Simulation summary

Compound & Symmetry & Case & Theory & Remark & Result \\
\hline
ZrHfO$_4$ & Pc & carbon atom occupying an oxygen lattice site complexed with an yttrium atom occupying a zirconium lattice site (CO–YZr), polar orthorhombic phase, Hf and Zr in alternate (001) planes, charge +2, spin 1/2, on the O site with 2 Hf and 2 Zr at a mean 2.19 Å, about C1 symmetry, nucleus: Zr with 6 O at 2.06 to 2.19 Å and 1 C at 2.34 Å, 2.34 Å from the atom with the most spin & HSE06 & - & quadrupolar coupling constant of ⁹¹Zr 26.9 MHz; EFG asymmetry (V$_{xx}$ − V$_{yy}$)/V$_{zz}$ 0.05; net spin within the atom's Voronoi cell 0.069 electrons; local s-channel spin population (PAW-sphere projection) 0.006 electrons; site-projected net spin of p character (PAW sphere) 0.002 electrons; atomic d spin population ρ$_d$ (PAW sphere) 0.048 electrons \\
monoclinic ZrO$_2$ & P2$_1$/c & scandium atom occupying a zirconium lattice site complexed with a tantalum atom occupying a zirconium lattice site (ScZr–TaZr), charge -1, spin 1/2, about C1 symmetry, nucleus: Zr with 7 O at 2.05 to 2.28 Å, 3.45 Å from the atom with the most spin & r²SCAN on HSE06 geometries & not checked against measurements & quadrupolar coupling constant of ⁹¹Zr -22.7 MHz \\